| formula | symmetry | case | method | average strain perpendicular to the loading direction [%] |
|---|---|---|---|---|
| Ga<sub>3</sub>AlN<sub>4</sub> | No. 156 | +1.6% uniaxial deformation along [0001] | DFT (r2SCAN) | -0.289 |
| CsEuTe<sub>2</sub> | No. 194 | -1.2% uniaxial deformation along [0001] | DFT (PBEsol) | 0.520 |
| Mg<sub>3</sub>TiRh<sub>4</sub> | No. 123 | +1.2% uniaxial deformation along [001] | DFT (r2SCAN) | -0.364 |
| Ga2Al5P7 | R3m | +2% uniaxial strain along [11-20] | hybrid DFT (HSE06) | -0.529 |